First-principles data

As measured, Si3N4 (amorphous) has an electron affinity of 2 eV. According to DFT-PBE, the (0001) surface of β-trisilicon tetranitride (P63/m, #176) (5.9 Å film) has a conduction band minimum below the vacuum level of 3.9 eV.